First-principles data

When a Mo atom (bonded to 2 O and 2 Cl, and to 2 O of the surface) of intact adsorbed MoO2Cl2 on AlN(10-10) with one OH adsorbed at each top-layer Al site and one H at each top-layer N site (adsorbed at an areal density of 1.08/nm²) is calculated with r2SCAN ΔSCF on r2SCAN+rVV10 geometries (remark: not checked against measurements; the surface is metastable, as it has a lower form; less sure for a transition metal in a compound), the initial-state part of the Mo 3d5/2 shift (relative to Mo bonded to 2 O and 2 Cl in gaseous MoO2Cl2) is -1.04 eV.